trigonal sodium barium orthovanadate (NaBaVO$_{4}$) in P3
functional: r2SCANh
net magnetic moment: 0.00 μB per atom